Compound & Case & Functional & Remark & log10 of the rate constant from the adsorbed state in s⁻¹ at 250 °C \\
\hline
bare Mo(110) surface & reaction AlEt3 → C6H14Al* + H* (by C-H scission; AlEt3 = triethylaluminium) at a full inhibitor layer of aniline (bound by aniline → C6H6N* + ½ H2; 2.6 per nm²), A = 1.54 nm², P = 10 Pa & transition-state theory on rev-vdW-DF2//r²SCAN+rVV10 & not checked against measurements; with estimated vibrations & -6.5 \\
amorphous SiO2 with 4.1×10¹⁴ OH/cm² & reaction [C5H13O2Si]* + Mo(cht)(CO)3 → [C5H13O2Si]Mo(cht)(CO)2* + CO (Mo(cht)(CO)3 = tricarbonyl(cycloheptatriene)molybdenum) at a full inhibitor layer of trimethoxy(propyl)silane (bound by Si(nPr)(OMe)3 + H* → SiC5H13O2* + CH4O; 2.8 per nm²), less one molecule per cell,, A = 1.45 nm², P = 10 Pa & transition-state theory on HSE06-D3(BJ)//r²SCAN+rVV10 & not checked against measurements; from a constrained structure, not a true saddle; one patch of a glass that a learned potential made; the constraint may raise the top; the slab has a lower form; with estimated vibrations & -8.2 \\
clean TiN(100) & reaction RuO4 → RuO4* (between the inhibitors) at a full inhibitor layer of benzotriazole (bound by benzotriazole → C6H4N3* + ½ H2; 5.0 per nm²), A = 1.78 nm², P = 10 Pa & transition-state theory on rev-vdW-DF2//r²SCAN+rVV10 & not checked against measurements; from a constrained structure, not a true saddle; the adsorbed precursor is ionized, so this holds only at about one per cell; the top may be a constrained point on the way into the layer; with estimated vibrations & -18.5 \\
amorphous Al2O3 with 7.2 OH per nm² & reaction SiMe2(tBu)(NMe2) → SiMe2(tBu)* + NMe2* (SiMe2(tBu)(NMe2) = (tert-butyl)(dimethylamino)dimethylsilane), 1.11 nm² cell, gas at 10 Pa & transition-state theory on optB88-vdW//r²SCAN+rVV10 & r2SCAN+rVV10 missed its lab check on sticking probabilities; a lower path may exist; one patch of a glass that a learned potential made; other bonds change too; the slab has a lower form; with estimated vibrations & -9.7 \\
amorphous HfO2 with 6.7 OH per nm² & reaction O-[C8H11O2Si]* + Hf(NMe2)4 → O-Hf(NMe2)3* + [C8H11O2Si]NMe2* (Hf(NMe2)4 = tetrakis(dimethylamido)hafnium) at a full inhibitor layer of trimethoxy(phenyl)silane (bound by SiPh(OMe)3 + H* → SiC8H11O2* + CH4O; 2.5 per nm²), less one molecule per cell,, 1.19 nm² cell, gas at 10 Pa & transition-state theory on optB88-vdW//r²SCAN+rVV10 & not checked against measurements; an unconfirmed saddle; one patch of a glass that a learned potential made; the reference layer relaxed to a lower form; with estimated vibrations & -3.7 \\
amorphous Si3N4 with 4.3 NH2 and 4.3 NH per nm² & reaction Mo(MeCp)(CO)2(NO) → Mo(MeCp)(CO)(NO)* + CO (Mo(MeCp)(CO)2(NO) = dicarbonyl(methylcyclopentadienyl)(nitrosyl)molybdenum) at a full inhibitor layer of acetylacetone (enol) (bound by Hacac + NH2* → C5H7O2* + NH3; 3.4 per nm²), 1.16 nm² cell, gas at 10 Pa & transition-state theory on optB88-vdW//r²SCAN+rVV10 & not checked against measurements; from a constrained structure, not a true saddle; its edge-sharing tetrahedra may be unusually reactive; one patch of a glass that a learned potential made; the slab has a lower form; with estimated vibrations & -33.1 \\
bare W(110) & reaction Zr(NMe2)4 → Zr(NMe2)3* + NMe2* (Zr(NMe2)4 = tetrakis(dimethylamido)zirconium) at a full inhibitor layer of bis(dimethylamino)dimethylsilane (bound by SiMe2(NMe2)2 → SiC4H12N* + C2H6N*; 1.3 per nm²), 1.48 nm² cell, gas at 10 Pa & transition-state theory on rev-vdW-DF2//r²SCAN+rVV10 & not checked against measurements; the inhibitors move aside, over an unknown barrier; with estimated vibrations & -10.2 \\
bare Cu(111) & reaction benzotriazole → C6H5N3* (with its ring open), 0.88 nm² cell, gas at 10 Pa & transition-state theory on optB88-vdW//r²SCAN+rVV10 & r2SCAN+rVV10 missed its lab check on sticking probabilities; with estimated vibrations & 4.3 \\
bare Ru(0001) surface & reaction [C2F3O2]* + Ru(EtCp)2 → EtCp* + [C2F3O2]Ru(EtCp)* (Ru(EtCp)2 = bis(ethylcyclopentadienyl)ruthenium) at a full inhibitor layer of CF3COOH (bound by CF3COOH → C2O2F3* + ½ H2; 6.3 per nm²), A = 1.57 nm², P = 10 Pa & transition-state theory on rev-vdW-DF2//r²SCAN+rVV10 & not checked against measurements; a structure isn't fully relaxed; a surface atom is drawn up, over an unknown barrier; from a constrained structure, not a true saddle; its electronic state is in doubt; with estimated vibrations & -81.0 \\